DFT results

At the r2SCAN+rVV10 level, the In2SeTe2(110) surface (space group Cc) (remark: may be polar) shows a surface energy of 0.52 J/m2.